Computed values

Q: What does DFT-r2SCAN give for HfZr2N4 [I-42d]?
A: The shear modulus (Hill average) is 25.42 GPa, the Young's modulus (Hill average) is 71.51 GPa, the highest zone-centre vibration of the computed cell is 786.1 cm⁻¹, the energy of mixing from Hf3N4 and Zr3N4 in the I-43d structure is 0.178 meV/atom and the Poisson's ratio (Hill average) is 0.406.

Task: estimate the DFT-PBE result for the (0001) face of rhombohedral GST124 [R-3m] (12.9 Å thick layer).
Answer: ionization potential 4.20 eV

Q: What does DFT-r2SCAN give for the (11-20) face of trigonal MgBe2As2 [P-3m1] (3.8 Å thick layer)?
A: The surface energy is 0.62 J/m².

Task: estimate the rigid-ion Morse (force field) result for tetragonal BaSrZr2O6 [I4mm] (remark: doubtful).
Answer: elastic Debye temperature 573.4 K

Q: What does revPBE+D3(BJ) give for the (10-10) face of wurtzite gallium(III) arsenide (6.9 Å thick layer)?
A: The electron affinity is 3.63 eV.
In experiments on GaAs (cubic, F-43m), the electron affinity is 4.07 eV.

Task: estimate the revPBE result for the (0001) face of dhcp lanthanum (9.1 Å thick layer).
Answer: density of states within about 0.2 eV of the Fermi level 2.085 states/eV per atom

Q: What does DFT-PBEsol give for a Ni-on-Co substitution (Ni(Co)) (site 6 of 7) in trigonal Ir3Co7 [P3m1] (x_Ni = 4.76%) (remark: doubtful: differences from other cells or methods may come from unequal k-meshes, smearings or other settings)?
A: The net spin moment of the cell is 33.74 μB.

Task: estimate the MACE-MPA-0 (machine-learned potential) result for Ge5Si4C3 [Cm].
Answer: volume 15.9 Å³ per atom

Task: estimate the PBEsol+D3(BJ) result for a neutral As vacancy (site 1 of 2) in Al4PSbAs2 [I-4] (32-atom cell) (remark: doubtful).
Answer: net spin moment of the cell 0.331 μB and largest spin moment on one atom 0.030 μB

Task: estimate the DFT-PBEsol result for trigonal Cd2Hg2SeTe3 [P3m1].
Answer: volume 33.1 Å³ per atom

Q: What does DFT-PBEsol give for Pt substituting for Ag in Ti2Ag [I4/mmm] (1 in 9)?
A: The lattice constant a is 2.912 Å, the lattice constant c is 11.62 Å, the mean distance from the doped site to its 12 nearest neighbours is 2.860 Å and the change in volume per atom is -0.665 %.

Q: What does rev-vdW-DF2 give for the (001) face of orthorhombic Hf2TiN3 [Immm] (4.7 Å thick layer) (remark: doubtful: it includes the strain energy of another functional's geometry)?
A: The surface energy is 3.31 J/m².

Task: estimate the DFT-PBEsol result for the (110) surface of beta-Y2Si2O7 [C2/m] (16.1 Å film).
Answer: calculated band gap 4.27 eV

Q: What does SevenNet-0 (machine-learned potential) give for a Mo-on-W substitution (Mo(W)) in D019 WIr3 (site fraction 1/6)?
A: The substitution energy is -0.01 eV.

Task: estimate the DFT-r2SCAN result for high-pressure rhombohedral KO3Cl.
Answer: mean electronic relative permittivity 2.370, long-wavelength refractive index (mean over directions) 1.539 and birefringence (extraordinary less ordinary index) -0.118
Experimentally, KO3Cl (P21/m) has a size of the birefringence of 0.115 (at 589 nm). Experimentally, KO3Cl (monoclinic, P21/m) has a refractive index of 1.409 (at 589 nm, lower of two listed indices).

Task: estimate the RPBE result for the (001) face of C54-titanium disilicide (10.7 Å thick layer) (remark: doubtful: it includes the strain energy of another functional's geometry).
Answer: surface energy 1.73 J/m²

Task: estimate the DFT-PBEsol result for a neutral Fe vacancy defect (Vac(Fe)) in rhombohedral SbFeO3 [R3c] (supercell size: 30 atoms, reference: pure elements) (remark: doubtful).
Answer: defect formation energy 2.09 eV

Q: What does DFT-PBE give for a Re-on-W substitution (Re(W)) (next to 4 V and 4 W) in monoclinic NbVW2 [P2/m] (x_Re = 12.5%)?
A: The lattice constant a is 5.236 Å, the lattice constant b is 4.474 Å, the lattice constant c is 5.484 Å, the mean distance from the doped site to its 8 nearest neighbours is 2.733 Å and the change in volume per atom is -0.575 %.

Q: What does HSE06@PBE give for monoclinic Bi3Sb3Se4Te5 [Cm] (remark: doubtful: the gap is so narrow that the bands may be crossed or inverted)?
A: The calculated band gap is 0.02 eV.

Task: estimate the DFT-PBEsol result for a Pb-on-Ga substitution (Pb(Ga)) (site 2 of 3) in trigonal Ga3Al5N8 [P3m1] (x_Pb = 16.7%) (remark: doubtful: the moment doesn't fit the electron count, so bands are partly filled on this k-mesh).
Answer: net spin moment of the cell 0.618 μB and largest spin moment on one atom 0.181 μB

Q: What does DFT-r2SCAN give for a Bi-on-Sb substitution (Bi(Sb)) in tetragonal La2Sb [I4/mmm] (site fraction 1/10)?
A: The density of states within about 0.4 eV of the Fermi level is 1.095 states/eV per atom.

Q: What does WC give for the (101) face of theta-Al2Cu [I4/mcm] (7.5 Å thick layer)?
A: The density of states within about 0.2 eV of the Fermi level is 0.363 states/eV per atom.

Task: estimate the DFT-PBE result for the (010) face of monoclinic PdTeSe [C2/m] (7.9 Å thick layer).
Answer: surface energy 0.61 J/m²

Task: estimate the vdW-DF-C09 result for the (010) face of monoclinic PtPd2Hg [C2/m] (8.7 Å thick layer).
Answer: work function 4.58 eV